Compound & Case & Method & Result \\
\hline
aqueous [FeF(OH)(H2O)4]⁺ & octahedral, sextet & ωB97M-V/SMD//B3LYP-D4 with no outer waters & energy of the highest occupied molecular orbital -10.861 eV; E(LUMO) (may correspond to a diffuse state) -0.969 eV; continuum solvation free energy ΔG_solv -423.8 kJ mol⁻¹; dipole moment μ about the centre of mass 15.71 D \\
monoanion [Cu(CH2N5)2]⁻ in water solution & linear, singlet, ligand bound by 2 ring N; ligand, in any protonation state: 5-aminotetrazolate & ωB97M-V/SMD//B3LYP-D4 with no outer waters & energy of the highest occupied molecular orbital -8.671 eV; E(LUMO) (may correspond to a diffuse state) 1.065 eV; continuum solvation free energy ΔG_solv -256.9 kJ mol⁻¹; dipole moment μ about the centre of mass 8.49 D \\
aqueous species Ru(C2H3N3)(H2O)5³⁺ & octahedral, doublet, ligand bound by 1 ring N, protonated at ring N; ligand, in any protonation state: 1,2,4-triazole & ωB97M-V/SMD//B3LYP-D4 with no outer waters & energy of the highest occupied molecular orbital -10.368 eV; E(LUMO) (may correspond to a diffuse state) -1.787 eV; continuum solvation free energy ΔG_solv -1799.4 kJ mol⁻¹; dipole moment μ about the centre of mass 4.36 D \\
[Ni(C4H2O4)(H2O)5] species in an aqueous medium & octahedral, triplet, ligand bound by 1 carboxyl O; ligand, in any protonation state: maleate & ωB97M-V/SMD//B3LYP-D4 with no outer waters & energy of the highest occupied molecular orbital -9.555 eV; E(LUMO) (may correspond to a diffuse state) 0.604 eV; continuum solvation free energy ΔG_solv -214.7 kJ mol⁻¹; dipole moment μ 17.20 D \\